DFT results

Calculations on CaCoZn3 [Pm-3m] (at 15 GPa) with r²SCAN yield a mean atomic volume of 16.3 Å3/atom.
Calculations on Ga4As3Bi [P-43m] with HSE yield a calculated energy band gap of 0.32 eV.
Calculations on MgNb3Ir2NiIn2 [Amm2] with r2SCAN+rVV10 yield a formation energy of -0.29 eV/atom.
Calculations on Cr6AlSi [P4/mmm] with GGA-PBEsol (remark: doubtful; without LO-TO splitting) yield a highest optical phonon frequency at Γ of 423 cm⁻¹.